{"formula": "MnCo4Al2Cd", "sg": "Pmmm", "xc": "HSE06", "remark": "doubtful: the cell isn't fully relaxed", "formation energy from the elements [eV per atom]": -0.19}